Simulation summary

compound, case, functional, remark, result
(2×1) phase of Cl-covered Si(001), "band of the antisymmetric Si-Cl stretch of Cl bonded to Si (2 modes per cell) at the reacting site after the step SiCl2(g) + Cl* → SiCl3* (at a surface Ge atom next to Ge), in-plane cell area of 2.4 nm²", DFT-PBEsol, "not checked against measurements; the product may have lower forms; rough, from few k-points", "infrared intensity (per cell, summed over both in-plane directions) 240 km/mol"
α-cristobalite SiO2(101) with 4.9 single silanols per nm², "band of the O-H stretch of OH bonded to Si (2 modes per cell) at the reacting site before the step O-H* + Si(nPr)Cl3 → O-Si(nPr)Cl2* + HCl, 1.6 nm² cell", r²SCAN+rVV10, not checked against measurements, "infrared intensity (per cell, field normal to the surface) 8.8 km/mol"
β-Si3N4(0001) functionalized with NH2 at 6.0/nm² and NH at 6.0/nm², "band of the C-H stretch of CH3 bonded to N (mixed with the symmetric C-H stretch of CH2 bonded to C and N; the 4th highest in wavenumber of 4 such; 2 modes per cell) at the reacting site after the step N-H* + Hf(NEtMe)4 → N-Hf(NEtMe)3* + HNEtMe, in-plane cell area of 1.5 nm²", r²SCAN+rVV10, not checked against measurements; the product may have lower forms, "infrared intensity (per cell, field normal to the surface) 1.1 km/mol"